Calculated properties

TaMo₄, (0001)-cut slab, approximately 14 Å thick, {111} in cubic notation; DFT-PBE; work function: 3.9 eV
zinc-blende GaP (space group F-43m); PBE0@PBE; calculated band gap: 3.0 eV [experiment: band gap 2.26 eV (zinc blende, indirect)]
Ga₃AlAs₃Sb (space group No. 8), (010)-oriented surface, 4.1-Å-thick slab; DFT-PBEsol; ionization potential: 5.2 eV
WMoS₂Te₂ (space group No. 187), As_S center, 1-in-8 replacement; DFT-HSE06 (remark: doubtful); net spin moment of the cell: 0.500 μB; largest spin moment on one atom: 0.072 μB